{"compound": "CuAuCdO", "space_group": "P4mm, #99", "method": "DFT-r2SCAN", "E_f [eV/atom]": -0.63}